Simulation summary

DFT (LDA) gives the (11-20) rhombohedral SnSi3CGe3 surface [R3m] (9.6 Å film) a WF of 4.72 eV.

DFT (PBEsol) gives hexagonal Zr6IrSb2 [P-62m] a mean atomic volume of 21.2 Å³ per atom.